compound & space group & case & method & remark & result \\
\hline
MgPtGa & P6$_3$/mmc & - & LDA & - & density of states N(E) averaged over approximately E$_F$ ± 0.4 eV 0.307 states/eV per atom \\
ZrScCu$_2$Si$_2$ & Pmn2$_1$ & 2 + 2 superlattice & PBEsol & - & formation energy -0.7 eV atom⁻¹ \\
ZrMoSe$_4$ & Cm & - & r2SCAN+D3(BJ) & - & lattice parameter a 12.91 Å; length of lattice vector b 3.473 Å; lattice constant c 6.090 Å; mass density 6.213 g cm⁻³; mean nearest-neighbor separation 2.575 Å; cell angle beta (conventional cell) 100.0 deg \\
LaCoGeP & P4/nmm & - & HSE06 & doubtful: it includes the strain energy of another functional's geometry & formation energy -0.7 eV atom⁻¹ \\